Computed values

DFT (PBEsol) run on Pt₃S₂Se₂Te₂ in Cm finished: bulk modulus = 61 GPa